First-principles data

When monoclinic PbInTeI(101) (No. 12) is calculated with r2SCAN+rVV10, the surface energy per unit area is 0.29 J/m2.
We ran r2SCAN meta-GGA on neutral V_S in tetragonal NaBa2Sr2SiS4 (No. 82) and found that its change in total cell magnetization due to one vacancy is 0.00 μB.
When hexagonal LaCuSb (No. 194) is calculated with r2SCAN meta-GGA, the G is 45 GPa and the modulus of elasticity is 112 GPa.
When Cu16Se3S5 (Pm) is calculated with r2SCAN meta-GGA, the crystallographic density Dx is 5.81 g cm⁻³, the energy relative to the most stable decomposition products is 43 meV/atom and the cohesion energy is 3.68 eV/atom.
We ran r2SCAN meta-GGA on H_i in orthorhombic Ca3Zn4Ga7 (No. 71) and found that its binding energy for single-H insertion is -0.21 eV, its change in cell volume induced by one extra hydrogen atom is 5.8 Å^3 and its change in total magnetic moment of the cell on adding one H atom is 0.00 μB.
We ran HSE06 hybrid DFT on triclinic NaY15In15AsO48 (No. 1) and found that its volume per atom is 12.8 A^3/atom.
When monoclinic La23RuO24(O2)12 (No. 6) is calculated with HSE06 hybrid DFT, the theoretical VBM–CBM gap is 2.94 eV.
When SrCuSb (P63/mmc) is calculated with r2SCAN meta-GGA, the volume per atom is 26.1 A^3/atom.
We ran r2SCAN meta-GGA on triclinic Y6Mg3O2N2Se6F2(1-22) (No. 2) and found that its adsorption energy of intact H2O (r²SCAN) is -0.95 eV.
We ran r2SCAN meta-GGA on YAuTe2 (P3m1) and found that its volume per atom is 30.9 A^3/atom.
We ran r2SCAN+U on monoclinic LuWO5 (No. 15) (remark: the magnetic order is undecided) and found that its site magnetic moment (max.) is 0.83 μB, its spontaneous magnetization is 0.09 T and its energetic preference for ferromagnetism over the lowest-lying alternative ordering is 0.0 meV per magnetic atom.
When tetragonal BaCu2O2(103) (No. 141) is calculated with r2SCAN meta-GGA, the surface energy per unit area is 0.73 J/m2.
When monoclinic Al8SnO14(001) (No. 12) (on: cation) is calculated with r2SCAN meta-GGA (remark: with the H2O split), the E_ads(H2O) on a metal or metalloid ion is -2.51 eV.
We ran r2SCAN+U, scaled to measurement on Cs2MgCl4 (I4/mmm) and found that its Mn²⁺ emission energy (r2SCAN+U) is 2.08 eV.
When orthorhombic Sb(TeO3)Cl (No. 62) is calculated with r2SCAN+D4, the incompressibility is 33 GPa.
When monoclinic Bi16Te23 (No. 12) is calculated with r2SCAN+rVV10, the average surface energy of the equilibrium crystal shape is 0.16 J/m2, the Wulff area fraction of the main facet family is 49 %, the flatness of the equilibrium crystal habit is 2.91, the Wulff shape elongation is 1.14 and the 5 nm particle formation energy is -0.120 eV/atom.